Simulation summary

Q: What does harmonic transition-state theory on optB88-vdW//rev-vdW-DF2 give for CHNH2* dissociation to CHNH* + H* on the IrAl(110) surface exposing both Al and Ir (remark: the same calculation in rev-vdW-DF2 missed its lab check on barriers)?
A: The log10 of the forward rate constant in s⁻¹ (200 °C) is 4.3, the log10 of the forward rate constant in s⁻¹ (300 °C) is 5.7, the log10 of the forward rate constant in s⁻¹ (400 °C) is 6.8 and the log10 of the backward rate constant in s⁻¹ (300 °C, per site at unit coverages) is 3.2.

Task: estimate the DFT (r2SCAN) result for a Ga atom (bonded to 4 O; 3.67 Å from the defect) at an O vacancy holding one H (charge -1; as H on metal; the missing O was bonded to 1 In, 1 Ga and 1 Zn; nearest metals In at 2.2 Å, In at 2.6 Å, Ga at 3.3 Å, Zn at 3.6 Å and Ga at 3.8 Å) in amorphous multicomponent oxide with In, Ga and Zn cations in a mole ratio of 2:1:1 (remark: such values missed their lab check; a learned potential made the glass; it may ionize in a larger cell; metals trap two of the electrons, and in HSE06 such forms are almost never as stable as charge +1; includes a lasting rearrangement of the glass).
Answer: quadrupole coupling C_Q of ⁷¹Ga 18.8 MHz and field-gradient asymmetry η 0.58

Task: estimate the r²SCAN+rVV10 result for a top Al atom (originally bonded to 5 F) carrying 1 NMe2 (the surface has 1 F fewer) on α-AlF3(01-12) (CN = 5 site) (periodic surface cell, 1.92 nm² in area) (remark: a state may be metastable).
Answer: Bader charge of the Al atom 2.63 e, total Bader charge of the ligands -0.74 e, outward displacement of the Al atom 0.20 Å, length of the Al atom's shortest bond to the surface 1.79 Å and number of the Al atom's remaining bonds to the surface 5

Task: estimate the rev-vdW-DF2 result for the band of the rock of CH3 bonded to C (the lower in wavenumber of 2 such; 2 modes per cell) at the reacting site after the step O-H* + Hf(MeCp)2Me(OMe) → O-Hf(MeCp)2(OMe)* + CH4 on hydroxylated alpha-Al2O3 (0001) carrying 15.3 × 10¹⁴ bridging OH/cm² (computational cell 1.4 nm² in area) (remark: such values missed their lab check in r2SCAN+rVV10; the product may have lower forms).
Answer: harmonic wavenumber (intensity-weighted mean) 965 cm-1

Q: What does DFT (PBEsol) give for Cl replacing Sc at the Σ11(113)[1-10] symmetric tilt GB of L1_2-Al3Sc (A = 1.11 nm² per solute) (remark: not checked against measurements)?
A: The segregation energy from a substitutional site in bulk Al3Sc (negative if bound) (most stable site) is -1.45 eV.

Q: What does HSE06 on r²SCAN geometries give for an In atom (neighbours O at 2.00, 2.06, 2.11 and 2.14 Å; nearest metal Zn at 2.91 Å; 2.48 Å from the defect) at an O vacancy (charge +1; the missing O was bonded to 2 In and 1 Zn; nearest metals Zn at 1.9 Å, In at 2.3 Å, In at 2.5 Å, Ga at 3.1 Å and Ga at 3.8 Å) in underdense amorphous InGaZnO4 of density 5.24 g/cm³ (remark: a learned potential made the glass; this form is never the stable one in HSE06)?
A: The net s spin on the atom (in its PAW sphere) is 0.004 electrons, the net p spin on the atom (in its PAW sphere) is 0.002 electrons and the net d spin on the atom (in its PAW sphere) is 0.002 electrons.

Q: What does PBEsol ΔSCF on r²SCAN+rVV10 geometries give for a surface Ni atom (bonded to 6 Al and 4 Ni, and to P of the adsorbate; level with the adsorbate-free surface's top heavy atom) beside intact adsorbed PH3 on bare NiAl(110) surface (surface coverage 1.08 nm⁻²) (remark: its lab check passed, but had no case like this)?
A: The core-level Ni 2p3/2 binding energy (from the Fermi level, calibrated to one measured line) is 853.18 eV and the core-level Ni 2p3/2 binding-energy shift (relative to the substrate's own line) is 0.31 eV.

Task: estimate the HSE06 ΔSCF on r²SCAN+rVV10 geometries result for a C atom (in C4H8O; bonded to 3 H and C) of reacted butanal (inserted into a surface Si-N bond) on Si3N4 (amorphous, 4.3 NH2 + 4.3 NH per nm²) (surface coverage 0.86 nm⁻²) (remark: its lab check passed, but had no case like this; one small patch, and a learned potential made the glass; the surface is metastable, as it has a lower form; other products may be lower).
Answer: core-level C 1s binding energy (from the vacuum level of the adsorbate-free surface, calibrated to one measured line) 289.57 eV